We ran r2SCAN+U on SrAcCoO4 (Ama2) and found that its mean atoms-in-molecules (AIM) charge on Sr is 1.59 e, its mean atoms-in-molecules (AIM) charge on Co is 1.51 e, its mean atoms-in-molecules (AIM) charge on Ac is 2.24 e and its mean atoms-in-molecules (AIM) charge on O is -1.33 e.
We ran r2SCAN+rVV10 on Cs3SiS3 (C2/m) and found that its mean atoms-in-molecules (AIM) charge on Cs is 0.79 e, its mean atoms-in-molecules (AIM) charge on Si is 1.97 e and its mean atoms-in-molecules (AIM) charge on S is -1.45 e.
When monoclinic Ba3SrMg2Si4O14 (Cm, No. 8) is calculated with r²SCAN, the mean atoms-in-molecules (AIM) charge on Ba is 1.64 e, the mean atoms-in-molecules (AIM) charge on Sr is 1.67 e, the mean atoms-in-molecules (AIM) charge on Mg is 1.76 e, the mean atoms-in-molecules (AIM) charge on Si is 3.30 e and the mean atoms-in-molecules (AIM) charge on O is -1.66 e.
When monoclinic MgAu2F12 (C2/c, No. 15) is calculated with r²SCAN, the mean atoms-in-molecules (AIM) charge on Mg is 1.81 e, the mean atoms-in-molecules (AIM) charge on Au is 2.23 e and the mean atoms-in-molecules (AIM) charge on F is -0.52 e.
When monoclinic C17H11MnN5S2 (C2/c, No. 15) is calculated with r2SCAN+rVV10, the mean atoms-in-molecules (AIM) charge on Mn is 1.52 e, the mean atoms-in-molecules (AIM) charge on C is 0.24 e, the mean atoms-in-molecules (AIM) charge on N is -1.42 e, the mean atoms-in-molecules (AIM) charge on H is 0.10 e and the mean atoms-in-molecules (AIM) charge on S is 0.22 e.
We ran r²SCAN on tetragonal Sc5MgRu4 (P4/mmm, No. 123) and found that its mean atoms-in-molecules (AIM) charge on Sc is 1.43 e, its mean atoms-in-molecules (AIM) charge on Mg is -0.05 e and its mean atoms-in-molecules (AIM) charge on Ru is -1.78 e.
When hexagonal Y6NiAl2 (P-62m, No. 189) is calculated with r²SCAN, the mean atoms-in-molecules (AIM) charge on Y is 1.19 e, the mean atoms-in-molecules (AIM) charge on Ni is -2.71 e and the mean atoms-in-molecules (AIM) charge on Al is -2.21 e.
When full-Heusler YPd2Sb is calculated with r²SCAN, the mean atoms-in-molecules (AIM) charge on Y is 1.72 e, the mean atoms-in-molecules (AIM) charge on Pd is -0.72 e and the mean atoms-in-molecules (AIM) charge on Sb is -0.29 e.